Simulation summary

Q: What does r2SCAN molecular dynamics give for the recoil ejection of HfF4 from the surface of reconstructed clean monoclinic HfO2(001) in which each replaced O then gave way to 2 F, at 11.4 per nm² (outward-normal kick to the whole HfF4 group incl. shared ligands, 2 Hf-O, 1 Hf-F and 4 F-Hf bonds to the surface, Hf 1.22 Å below the highest atom, 1.06 nm² cell, 0 K, one trajectory, 19.1 eV recoil) (remark: may be off, as the trajectory didn't conserve energy well)?
A: The rise of the HfF4 (at 363.11 fs) is 6.53 Å, the rise of the HfF4 (at 410.8 fs) is 7.03 Å and the rise of the HfF4 (at 456.25 fs) is 7.52 Å.

Q: What does DD-RSH-CAM give for niobium-site potassium (K(Nb)) in rhombohedral LiNbO3 (space group R3c)?
A: The transition level above valence band (-2/-4) is 3.09 eV and the transition level below conduction band (-2/-4) is 3.10 eV.

Task: estimate the GGA-PBEsol result for the palladium silicide PdSi (space group Pnma) (MnP-type phase, lattice parameters b < a < c, shear deformation in the (001)[010] system with relaxation of the other stresses) (remark: the structure may change to another form before the highest stress).
Answer: true shear stress (at 12.2% shear strain) 7.08 GPa and true shear stress (at 14% shear strain) 7.13 GPa

Q: What does r²SCAN give for the aluminum-hydrogen pair (Al(Si)–H(i)) in zircon (ZrSiO4) (net charge 0 e) (remark: such values missed their lab check)?
A: The initial-state O 1s binding-energy shift from the perfect crystal (one atom 2.9 Å from the defect's centre) is 0.03 eV, the initial-state Si 2p binding-energy shift from the perfect crystal (one atom 2.9 Å from the defect's centre) is 0.08 eV, the initial-state O 1s binding-energy shift from the perfect crystal (one atom 3.4 Å from the defect's centre, the lower in value of 2 sorts there) is -0.04 eV, the initial-state O 1s binding-energy shift from the perfect crystal (one atom 3.4 Å from the defect's centre, the higher in value of 2 sorts there) is 0.06 eV and the initial-state O 1s binding-energy shift from the perfect crystal (one atom 4.9 Å from the defect's centre) is 0.23 eV.

Task: estimate the r²SCAN result for Cd on B's site in ZrB2 (space group P6/mmm) (remark: not checked against measurements; may not be converged with the cell's size).
Answer: solution energy (against bulk Cd and bulk B) 6.34 eV

Task: estimate the r²SCAN result for one additional H atom incorporated in an amorphous Ru72B28 matrix (energetically preferred site at half saturation, equilibrated with an ideal H2 gas reservoir, averaged over cells) (remark: this method missed its lab check on diffusion barriers; a learned potential made the glass).
Answer: log10 of the gas pressure in bar (25 °C) 6.3, log10 of the gas pressure in bar (100 °C) 6.3 and log10 of the gas pressure in bar (400 °C) 6.4

Q: What does PBEsol ΔSCF on r2SCAN geometries give for the boron-copper pair (B(Ga)–Cu(Ga)) in cubic GaAs (charge -2, atom: B with 4 As at 2.14 to 2.18 Å, part of the defect) (remark: such values missed their lab check, which had only other elements; one k-point can split like atoms by about 0.3 eV)?
A: The core-level B 1s binding-energy shift (relative to B on Ga's site at charge 0) is -0.56 eV.

Task: estimate the PBEsol on HSE06 geometries result for an O vacancy (charge 0; 4.9 Å into the amorphous GeO2 from the interface; nearest its centre are Ge at 1.6 Å, O at 2.6 Å and O at 2.9 Å) in a stack of GeO2 on Ge(001) (remark: atoms' shifts narrowly missed their lab check; one small model of the interface; atoms move off their sites).
Answer: initial-state O 1s binding-energy shift caused by the defect (one atom 3.2 Å from the defect's centre) -1.44 eV, initial-state O 1s binding-energy shift caused by the defect (one atom 3.3 Å from the defect's centre) 0.06 eV, initial-state O 1s binding-energy shift caused by the defect (one atom 3.4 Å from the defect's centre) 0.21 eV, initial-state O 1s binding-energy shift caused by the defect (one atom 3.5 Å from the defect's centre) -0.16 eV, initial-state O 1s binding-energy shift caused by the defect (one atom 3.6 Å from the defect's centre) -0.23 eV and initial-state O 1s binding-energy shift caused by the defect (one atom 3.7 Å from the defect's centre, the 3rd highest in value of 3 sorts there) -0.32 eV

Task: estimate the r2SCAN-D4//ωB97X-D3(BJ) result for the gas-phase ligand exchange WH2Cp2 + SiCl4 → WHCp2Cl + SiHCl3 (remark: not checked against measurements).
Answer: reaction enthalpy at 298 K 22.1 kJ/mol

Task: estimate the r²SCAN result for gallium diffusion by exchange with a vacancy in titanium boride TiB2 (space group P6/mmm) (substitutional on the Ti site, paired with V_Ti) (remark: this method missed its lab check; may not be converged with the cell's size; an upper bound).
Answer: activation energy of diffusion at a fixed vacancy concentration 4.97 eV

Q: What does r²SCAN give for a Ga atom (neighbours O at 1.95, 1.98, 1.99, 1.99 and 2.01 Å; H at 1.75 Å; nearest metal In at 2.97 Å; 1.75 Å from the defect) at an O vacancy holding one H (charge -1; as H on metal; the missing O was bonded to 2 In and 1 Ga; nearest metals Ga at 1.5 Å, In at 2.0 Å, In at 2.6 Å, In at 3.2 Å and Ga at 3.2 Å) in amorphous In-Ga mixed oxide with a molar In-to-Ga ratio of 2:1 (remark: not checked against measurements; a learned potential made the glass; it may ionize in a larger cell; metals trap two of the electrons, and in HSE06 such forms are almost never as stable as charge +1; without the cell's charged background, about 0.2 eV higher per unit of positive charge; with the core hole its sign may differ)?
A: The initial-state Ga 1s binding-energy shift (relative to its element's mean in the defect-free film) is -0.19 eV and the initial-state Ga 1s binding-energy shift (relative to the same atom without the defect) is -0.13 eV.

Task: estimate the harmonic transition-state theory on RPBE//rev-vdW-DF2 result for the reaction SiH2Cl2* → SiH2Cl* + Cl* on Si-terminated PtSi(011) (axes b < a < c) precovered with 15.8 Si per nm² (1.58 nm² cell) (remark: the search may have missed a lower arrangement of the layer).
Answer: log10 of the reaction probability per collision from the gas (300 °C) -12.2

Q: What does r2SCAN+rVV10 give for a 2-atom Cu cluster on CH3-terminated Si(111), with one CH3 per top-layer Si atom (remark: this method missed its lab check; reactions weren't searched for, so a lower one may exist)?
A: The energy of a form that breaks surface bonds, relative to the lowest intact form is 0.41 eV.

Task: estimate the RPBE//rev-vdW-DF2 result for the elementary step Ir(cyclo[C(CH2)CHCHCHCH])(ads) → Ir(ads) + cyclo[C(CH2)CHCHCHCH](ads) on Ir(211) at an O precoverage of 3.7 nm⁻² (periodic surface cell of 1.09 square nanometres) (remark: this method puts whole depositions too far uphill).
Answer: reaction energy (each species adsorbed separately) 0.95 eV

Q: What does PBE0-D3(BJ)/SMD//B3LYP-D4 give for the aqueous Cd(OH)(H2O)2-SeH + OH⁻ reaction (Cd–Se cleavage, CdSe cluster model) (1 M etchant, +3 explicit H2O, hydrolytic cleavage) (remark: this method missed its lab check; includes the metal's uptake of water; the metal may hold too few waters)?
A: The Gibbs energy of the reactant complex relative to the separated reactants (25 °C) is -23.7 kJ/mol, the Gibbs energy of the transition state relative to the separated reactants (Cd-Se breaks, 25 °C) is 38.4 kJ/mol and the Gibbs energy of the product complex relative to the separated reactants (25 °C) is 24.4 kJ/mol.

Task: estimate the LDA result for Er-substituted SrHfO3 perovskite (2 Er replacing Hf, 1 O vacancy, 8-f.u. cell) (most stable of the arrangements considered, mechanically free, symmetry Pm, pseudocubic a, b, c from shortest to longest) (remark: the same calculation in r2SCAN+rVV10 missed its lab check).
Answer: soft-mode frequency along a 65 cm-1, soft-mode frequency along b 221 cm-1, soft-mode frequency along c 221 cm-1, soft-mode share of the ionic permittivity along a 0.14, soft-mode share of the ionic permittivity along b 0.09 and soft-mode share of the ionic permittivity along c 0.15

Q: What does HSE give for interstitial carbon in an m-HfO2(010) stack contacted on both sides by TiN(001) electrodes, with an O excess of 3.7 nm⁻² (defect density = 9.4×10¹³ cm⁻², located in the electrode's outer plane at interface 1) (remark: one site in one model)?
A: The Bader charge of the C atom is -0.71 e.

Task: estimate the PBEsol ΔSCF on r2SCAN geometries result for the aluminum-cadmium pair (Al(Ga)–Cd(Ga)) in wurtzite GaN (space group P6_3mc) (charge -1, atom: Cd with 4 N at 2.18 to 2.19 Å, part of the defect) (remark: such values missed their lab check, which had only other elements).
Answer: core-level Cd 3d binding-energy shift (relative to Cd on Ga's site at charge -1) 0.03 eV

Task: estimate the RPBE on PBEsol geometries result for phosphorus replacing silver at the pure edge (1/2)⟨110⟩ dislocation in Ag (space group Fm-3m) (slip vector 1/2⟨110⟩ on (111), line sense along ⟨112⟩, one defect per 9.9 Å of dislocation length) (remark: the same calculation in r2SCAN missed its lab check).
Answer: binding energy to the dislocation (positive if they attract) 0.23 eV

Task: estimate the PBEsol ΔSCF on r2SCAN+rVV10 geometries result for a surface O atom (bonded to H and 2 La; accepting an H bond from O; 0.1 Å below the adsorbate-free surface's top heavy atom) beside reacted SiH2I2 (split into H2ISi (on O) and I (on La)) on hydroxylated hexagonal La2O3(0001) with a surface OH concentration of 10.0 × 10¹⁴ cm⁻² (at a coverage of 0.83/nm²) (remark: its lab check passed, but had no case like this; one of several forms of this termination; the surface is metastable, as it has a lower form; other products may be lower; a little less sure, as it converged slowly).
Answer: core-level O 1s binding energy (from the vacuum level of the adsorbate-free surface, calibrated to one measured line) 534.48 eV

Q: What does r2SCAN+rVV10 give for polar Pca2₁ Hf0.5Zr0.5O2 with cation-site fractions of 3.12% Sr and 6.25% Ta (zero stress, single Zr15Hf14Ta2SrO64 SQS, homogeneous polarization switching via the tetragonal phase) (remark: this method missed its lab check; real films switch at far lower fields)?
A: The intrinsic coercive field from the path's steepest slope (forward) is 12.6 MV/cm and the intrinsic coercive field from the path's steepest slope (backward) is 12.8 MV/cm.

Q: What does RPBE//r2SCAN+rVV10 give for the reaction Ge-O-H* + ZnEt2 → Ge-O-ZnEt* + C2H6 (next cycle's ligand exchange; following O-H* + GeCl4 → O-GeCl3* + HCl and then O-GeCl3* + H2O → O-GeCl2(OH)* + HCl and then O-GeCl2(OH)* + H2O → O-GeCl(OH)2* + HCl and then O-GeCl(OH)2* + H2O → O-Ge(OH)3* + HCl; the grafted Ge is bonded to one O of the surface) on low-cristobalite SiO2(101) carrying 4.9 single (Q³) SiOH groups per 100 Å² (computational cell spanning 1.63 nm^2) (remark: not checked against measurements; other bonds change too)?
A: The reaction energy (from the separated reactants to the separated products) is -0.94 eV, the reaction energy (from the separated reactants to the adsorbed products, before desorption) is -0.71 eV and the desorption energy of the gaseous product is -0.24 eV.

Task: estimate the optB88-vdW//rev-vdW-DF2 result for the surface step H2* → 2 H* over mixed Al/Ni-terminated NiAl(110) carrying 14.9 H per nm² (periodic surface cell of 0.94 square nanometres) (remark: not checked against measurements; the layer rearranges into a higher form than its reference, and a lower one may exist).
Answer: reaction energy (each species adsorbed separately) -0.07 eV

Q: What does PBE0-D4//rev-vdW-DF2 give for gaseous Ga2(C4H7O3)2(Me)4 in the saturated vapor over solid Ga2(C4H7O3)2(Me)4 (C4H7O3 has SMILES COC(=O)C(C)[O-]) (molecular crystal, P21, Z = 2 (primitive cell)) (remark: the same calculation in rev-vdW-DF2 missed its lab check on differences between like compounds; melting and decomposition are ignored; this method overstates metal-organics' vapor pressures, on average over tenfold)?
A: The mole fraction (at the temperature where the vapor pressure is 1 Torr) is 0.99.

Task: estimate the r2SCAN+rVV10 result for the reaction Ga-O + NH3 → Ga-NH2 + H-O of one molecule with one Ga-O bond in InGaZnO4 with an amorphous structure (attack on Ga with 5 O ligands, at one bond of length 2 Å selected for a low TS, leaving O attached to 2 Ga and 2 In at 93°, 100° and 121° relative to the bond) (remark: a learned potential made the glass; other bonds change too; the attacked bond doesn't fully break).
Answer: zero-point correction to the reaction energy (from the free gas and the empty glass) 0.11 eV

Q: What does r2SCAN ΔSCF on r2SCAN+rVV10 geometries give for a C atom (bonded to H, 2 C and Co; one of 3 alike) of intact adsorbed CoCp2 on adsorbate-free Rh(111) (at a coverage of 1.01/nm²) (remark: its lab check passed, but had no case like this; partly dissociated, with a bond stretched by over 18%; includes a rearrangement of the slab)?
A: The core-level C 1s binding energy (from the Fermi level, calibrated to one measured line) is 284.40 eV.

Task: estimate the r²SCAN result for the 11 O atoms (those within 4 Å of the defect) at an O vacancy (charge +2; the missing O was bonded to 4 In; nearest metals In at 2.3 Å, In at 2.5 Å, In at 2.5 Å, In at 2.7 Å and In at 3.7 Å) in amorphous In2O3 (remark: not checked against measurements; a learned potential made the glass; without the cell's charged background, about 0.2 eV higher per unit of positive charge).
Answer: mean initial-state O 1s binding-energy shift (relative to the same atoms without the defect) 0.17 eV

Q: What does r²SCAN give for near-interfacial H_i defect in an a-HfO2/a-In2O3 stack (0.6 Å inside a-In2O3 from interface 1, coordinated by 1 O (q = +1) or by 2 Hf and 1 In (q = -1), E_F = E_V of a-In2O3, H2 molecule reference) (remark: one site in one model; its depth differs with its charge; not checked against measurements)?
A: The formation energy (charge +1) is -2.21 eV.

Task: estimate the r2SCAN on HSE06 geometries result for Be on Al's site next to Sc on Al's site in wurtzite AlN (space group P63mc) (charge +1, spin 1, about C1 symmetry, nucleus: Al with 4 N at 1.86 to 1.89 Å, 1.89 Å from the atom with the most spin).
Answer: quadrupole coupling eQVzz/h of ²⁷Al 3.16 MHz and net spin on the atom (in its Voronoi cell) -0.003 electrons

Task: estimate the rev-vdW-DF2 result for CH3CH2I* dissociation to CH3CHI* + H* on N(CH3)2/Mo(110) with 4.5 N(CH3)2 species/nm² (periodic surface cell of 1.12 square nanometres) (remark: this method missed its lab check on clean surfaces' barriers; the program warned about an electronic state; the layer rearranges into a higher form than its reference, and a lower one may exist; a reactant or product has no intact minimum; further bonds break past the saddle).
Answer: activation barrier from the adsorbed reactant 1.87 eV

Task: estimate the r²SCAN result for an O atom (bonded to 1 Ga and 3 Zn; 2.83 Å from the defect) at an O vacancy holding one H (charge +1; as H on metal; the missing O was bonded to 1 Ga and 2 Zn; nearest metals Ga at 1.8 Å, Zn at 1.9 Å, Zn at 2.4 Å, Zn at 3.3 Å and Zn at 3.6 Å) in amorphous Ga-Zn mixed oxide with a molar Ga-to-Zn ratio of 1:5 (remark: such values missed their lab check; a learned potential made the glass; the sign means little, as η is near 1).
Answer: quadrupole coupling C_Q of ¹⁷O -2.09 MHz and field-gradient asymmetry η 0.96

Task: estimate the HSE result for F on C's site next to Ge on Si's site in 4H-SiC (space group P63mc) (4H polytype, charge 0, spin 1/2, on the hexagonal site of Si and the quasi-cubic site of C, about C1 symmetry).
Answer: net spin on all the C atoms 0.27 electrons, net spin on all the F atoms 0.02 electrons, net spin on all the Ge atoms 0.01 electrons and net spin on all the Si atoms 0.71 electrons